Simulation summary

## bare Rh(111) surface, surface Rh atom (bonded to 9 Rh, and to C and Ni of the adsorbate; 0.1 Å above the adsorbate-free surface's top heavy atom) beside the adsorbed product of the step Ni(CO)4 → Ni(CO)3* + CO*, coverage 1.01 per nm²
r2SCAN on r2SCAN+rVV10 geometries results
remark: the product may have lower forms
Q_Bader of Rh (ground state): 0.00 e
Rh Bader charge (core-hole state, incl. hole charge): -0.12 e